DFT results

## (110) SrZrO3/BaZrO3 perovskite SL, 1 and 1 cation planes in turn, stress-free, space group P42/nmc
r2SCAN+rVV10 results
remark: not checked against measurements
computed band gap: 3.94 eV

## As-doped wurtzite AlN (8.33% anion substitution), stress-free, Al48N44As4 cell, lowest unconstrained path found for polarization reversal in 48 formula units
HSE06 on r2SCAN+rVV10 geometries results
computed band gap (at the transition state): 3.88 eV

## Ca-substituted Pbca ZrO2 (antipolar orthorhombic), Ca/(all cations) = 6.25%, compensating O vacancy site fraction = 3.12%, clamped to the polar phase's (001) plane at -2% biaxial strain, in its own lowest orientation, one quasi-random Zr30Ca2O62 cell
DFT (r2SCAN) results
remark: not checked against measurements
computed band gap (counting any defect levels): 4.07 eV

## a parallel bilayer of GaSe-type GaTe in AbbA BccB stacking, sites lettered from the bottom, anions in capitals
DFT (LDA) results
remark: not checked against measurements
computed band gap: 0.83 eV

## polar orthorhombic (Pca21) ZrO2 with Er on 6.25% of the cation sites and compensating vacancies on 1.56% of the O sites, clamped to the polar phase's (111) plane at -2% biaxial strain, in its own lowest orientation, one quasi-random Zr30Er2O63 cell
HSE06 on r2SCAN+rVV10 geometries results
remark: not checked against measurements; 4f levels left out
computed band gap (counting any defect levels): 4.79 eV

## monoclinic (P21/c) HfO2 with Al on 9.38% of the cation sites and V on 9.38% of the cation sites, stress-free, one quasi-random Hf26Al3V3O64 cell
DFT-PBEsol results
remark: not checked against measurements
computed band gap (counting any defect levels): 1.93 eV

## Pca2₁ HfO2 with Sr on 6.25% and Mo on 6.25% of the cation sites, stress-free, one quasi-random Hf28Sr2Mo2O64 cell, lowest unconstrained path found for polarization reversal in 32 formula units
HSE06 on r2SCAN+rVV10 geometries results
remark: the saddle is unconfirmed
computed band gap (at the transition state): 3.41 eV

## (Ca, Hf) co-substituted perovskite SrTiO3 (4 Ca on Sr sites and 4 Hf on Ti sites per 8 formula units), one quasi-random cell, stress-free, space group P1
DD-PBE0 on r2SCAN+rVV10 geometries results
remark: not checked against measurements
computed band gap: 4.47 eV

## Cd-substituted wurtzite ZnO (8.33% cation-site substitution), (0001) film at -3% biaxial strain, one quasi-random Zn44Cd4O48 cell, lowest unconstrained path found for polarization reversal in 48 formula units
HSE06 on r2SCAN+rVV10 geometries results
computed band gap (at the transition state): 2.28 eV

## polar orthorhombic (Pca21) ZrO2 with Ba on 6.25% of the cation sites and compensating vacancies on 3.12% of the O sites, (001) film at +2% biaxial strain, one quasi-random Zr30Ba2O62 cell, lowest unconstrained path found for polarization reversal in 32 formula units
HSE06 on r2SCAN+rVV10 geometries results
computed band gap (at the transition state): 5.18 eV

## Y-substituted AlN in the layered hexagonal phase, kept flat, with Y at 33.3% cation-site occupancy, clamped to the wurtzite phase's (0001) plane at 0% biaxial strain, one quasi-random Al32Y16N48 cell
HSE06 on r2SCAN+rVV10 geometries results
remark: this method missed its lab check
computed band gap (counting any defect levels): 2.76 eV

## h-BN-like bulk AlN (layers kept flat) with 16.7 cat.% Y overall and alternating Y-containing and Y-free basal planes, stress-free, Al40Y8N48 cell
DFT (r2SCAN) results
remark: the same calculation in HSE06 missed its lab check
computed band gap (counting any defect levels): 2.56 eV

## polar orthorhombic (Pca21) ZrO2 with Tm on 6.25% of the cation sites and compensating vacancies on 1.56% of the O sites, stress-free, one quasi-random Zr30Tm2O63 cell, uniform polarization reversal with the polar and spacer layers swapping roles
HSE06 on r2SCAN+rVV10 geometries results
remark: 4f levels left out
computed band gap (at the transition state): 5.17 eV

## wz-AlN:Be,Sn with 16.7% Be and 16.7% Sn as percentages of all cation sites, stress-free, one quasi-random Al32Be8Sn8N48 cell, lowest unconstrained path found for polarization reversal in 48 formula units
HSE06 on r2SCAN+rVV10 geometries results
computed band gap (at the transition state): 2.93 eV

## polar orthorhombic (Pca21) HfO2 with Sr on 6.25% of the cation sites and W on 6.25% of the cation sites, stress-free, one quasi-random Hf28Sr2W2O64 cell, uniform polarization reversal with oxygen crossing the cation planes, through Pbcm
HSE06 on r2SCAN+rVV10 geometries results
computed band gap (at the transition state): 3.79 eV

## P42/nmc tetragonal Hf0.5Zr0.5O2, Eu on 6.25% of cation sites, compensating O vacancies on 1.56% of O sites, stress-free, one quasi-random Hf15Zr15Eu2O63 cell
HSE06 on r2SCAN+rVV10 geometries results
remark: not checked against measurements; 4f levels left out
computed band gap (counting any defect levels): 5.78 eV